Compound & System & Method & Remark & Average bulk-based EA of the two surfaces [eV] \\
\hline
a free-standing (001) film of 6 cation layers cut from tetragonal (P42/nmc) HfO2 & indexed on a 3.6 × 3.6 × 5.2 Å cell, with 2 × (O replaced by NH) on each face per 25 Å² cell & HSE06 on r²SCAN+rVV10 geometries & not checked against measurements; it may have no barrier to the lower form; sensitive to the arrangement of H; only metastable; the k-mesh can miss a band edge & 0.90 \\